When TaAg6Sb in P4/mmm is calculated with MACE-MPA-0 (machine-learned potential), the heat of formation is 0.3 eV/atom.
We ran PET-OMat-S (machine-learned potential) on monoclinic Ba4Sr3MgGe4 in Pm, no. 6 and found that its heat of formation is -0.5 eV/atom.
When PbCrF6 in Fm-3m is calculated with LDA (remark: doubtful: it includes the strain energy of another functional's geometry), the heat of formation is -2.6 eV/atom.
When orthorhombic Mo3VTe8 in Imm2, no. 44 is calculated with PET-OMAD-S (machine-learned potential) (remark: doubtful: it includes the strain energy of another functional's geometry), the heat of formation is -0.3 eV/atom.
When orthorhombic Ba4YSbS8 in Cmmm, no. 65 is calculated with vdW-DF-C09 (remark: doubtful: it includes the strain energy of another functional's geometry), the heat of formation is -1.8 eV/atom.
We ran SevenNet-l3i5 (machine-learned potential) on cubic Fe7Ru in Fm-3m, no. 225 and found that its heat of formation is 0.1 eV/atom.
We ran PET-MAD-S 1.6 (machine-learned potential) on rhombohedral CdHfF6 in R-3, no. 148 (remark: doubtful: it relaxed to a cell whose proportions differ from the given one's by over 8%) and found that its heat of formation is -3.5 eV/atom.
When orthorhombic Nb2Pt3 in Immm, no. 71 is calculated with SCAN+rVV10 (remark: doubtful: it includes the strain energy of another functional's geometry), the heat of formation is -0.9 eV/atom.
We ran r²SCAN+D4 on tetragonal ordered Mg0.4Hg0.2Zn0.4Se in I-4m2, no. 119 (remark: doubtful: it includes the strain energy of another functional's geometry) and found that its heat of formation is -1.0 eV/atom.
When orthorhombic Rh6Zn3Al2Ga in Cmmm, no. 65 is calculated with HSE06, the heat of formation is -1.0 eV/atom.
We ran r²SCAN+SOC on tetragonal ZrPt2Mg in P42/mmc, no. 131 and found that its heat of formation is -0.9 eV/atom.
When orthorhombic In4NP2As in Pmm2, no. 25 is calculated with PBEsol, the heat of formation is -0.1 eV/atom.
When half-Heusler TiCoAs is calculated with PBEsol, the heat of formation is -0.9 eV/atom.
When Re2MoSe4Te2 in P3m1 is calculated with r2SCAN (remark: doubtful: it includes the strain energy of another functional's geometry), the heat of formation is -0.2 eV/atom.
When MgO4 in P2/m is calculated with r²SCAN+D3(BJ) (remark: doubtful: it includes the strain energy of another functional's geometry), the heat of formation is -0.8 eV/atom.
When chalcopyrite CdGeAs2 is calculated with r2SCAN, the heat of formation is -0.2 eV/atom. When CdGeAs2 (I-42d) is measured, the formation enthalpy is -64.8 kJ/mol.
When hexagonal MgZrS2 in P63/mmc, no. 194 is calculated with PBEsol, the heat of formation is -1.6 eV/atom.
We ran LDA on monoclinic NaTlBr2Cl2 in Cm, no. 8 (remark: doubtful: it includes the strain energy of another functional's geometry) and found that its heat of formation is -1.2 eV/atom.
When tetragonal Ba2CuNi3P8 in P-4m2, no. 115 is calculated with r2SCAN, the heat of formation is -0.7 eV/atom.
We ran PBEsol on monoclinic K2Cu3Br5 in C2/m, no. 12 and found that its heat of formation is -0.9 eV/atom.
We ran HSE06 on In3BP4 in Amm2 (remark: doubtful: it includes the strain energy of another functional's geometry) and found that its heat of formation is -0.1 eV/atom.
When monoclinic MgSnAs2 in Cm, no. 8 is calculated with HSE06 (remark: doubtful: it includes the strain energy of another functional's geometry), the heat of formation is -0.3 eV/atom.
We ran mBEEF on tetragonal Co2PtNi2Al5 in I4mm, no. 107 (remark: doubtful: it includes the strain energy of another functional's geometry) and found that its heat of formation is -0.8 eV/atom.
We ran HSE06 on hexagonal MoNi3 in P63/mmc, no. 194 and found that its heat of formation is 0.2 eV/atom.